At the r²SCAN level, the Fd-3m silicon host with manganese impurities at 3.12% occupancy of the Si site (1.5×10²¹ cm⁻³) (non-SOC calculation, ordered array of neutral impurities, host at its undoped r2SCAN lattice constants) (remark: not checked against measurements; its carriers are neither clearly free nor bound; the valence band edge is ill-defined) shows a theoretical mean energy of the majority-spin Mn d level in the gap (above the valence band edge) of 0.21 eV, a theoretical bottom of the majority-spin Mn d level in the gap (above the valence band edge) of -0.01 eV, a theoretical top of the majority-spin Mn d level in the gap (above the valence band edge) of 0.58 eV, a filling of the majority-spin Mn d level in the gap of 58 % and a share on Mn of the majority-spin Mn d level in the gap of 34 %.